Calculated properties

Calculations on gaseous CoCp(CO)(NMe3) (name: carbonyl(cyclopentadienyl)(trimethylamine)cobalt) with ωB97X-D3(BJ) (remark: a ground state's spin is unsure) yield a shortest Co–C bond length (central atom to ligand) of 1.816 Å, a maximum Co–C distance (central atom to ligand) of 2.277 Å, a r(Co-N) of 2.230 Å, a C–Co–Ct angle (Ct = cyclopentadienyl centroid) of 127 degrees, a bond angle ∠(C–Co–N) of 101 degrees and a Cp(centroid)–Co–N angle of 130 degrees.